* Au2Ba4O8Sr (I4/mmm), sodium incorporated on the barium sublattice (Na(Ba)), sublattice concentration 1/12: SevenNet-l3i5 (machine-learned potential) ΔE_sub 2.50 eV
* CsIO3 (Pmn2_1), sulfur incorporated on the oxygen sublattice (S(O)) (5-fold site), sublattice concentration 1/18: SevenNet-l3i5 (machine-learned potential) ΔE_sub 2.01 eV
* ClRb (R3m), selenium incorporated on the chlorine sublattice (Se(Cl)) (site 2 of 2), sublattice concentration 1/14: HSE06 hybrid DFT ΔE_sub 3.18 eV
* Nb2S6Se4Sn3 (P1), indium incorporated on the tin sublattice (In(Sn)) (next to 4 S and 2 Se), sublattice concentration 1/6: DFT-LDA (remark: doubtful: it includes the strain energy of another functional's geometry) ΔE_sub 0.00 eV
* In4PAsSb2 (P3m1), Te substituting for As, 1 in 4: mBEEF (remark: doubtful: it includes the strain energy of another functional's geometry) ΔE_sub 0.32 eV
* Ga3AlSb4 (C2221), Ge substituting for Sb (next to 4 Ga), 1 in 16: HSE06 hybrid DFT (remark: doubtful: it includes the strain energy of another functional's geometry) ΔE_sub 0.96 eV
* AlLa3MgS7 (P6_3), phosphorus incorporated on the sulfur sublattice (P(S)) (site 3 of 3), sublattice concentration 1/14: r2SCAN+rVV10 ΔE_sub 3.17 eV
* Co4NbW (P-3m1), zirconium incorporated on the niobium sublattice (Zr(Nb)), sublattice concentration 1/6: OFR2 (remark: doubtful: it includes the strain energy of another functional's geometry) ΔE_sub -0.14 eV
* UCuAs2 (P4/nmm), Li substituting for Cu, 1 in 8: DFT (PBEsol) ΔE_sub -0.59 eV
* V3Al (Pm-3n), Bi substituting for Al, 1 in 8: MACE-MPA-0 (machine-learned potential) ΔE_sub 1.11 eV
* AlGeTa4 (P4/mcc), niobium incorporated on the tantalum sublattice (Nb(Ta)), sublattice concentration 1/16: r2SCAN+SOC (remark: doubtful: it includes the strain energy of another functional's geometry) ΔE_sub -0.05 eV
* 2H-Te2W, calcium incorporated on the tungsten sublattice (Ca(W)), sublattice concentration 1/8: DFT (PBEsol) (remark: doubtful: it includes the strain energy of another functional's geometry) ΔE_sub -0.12 eV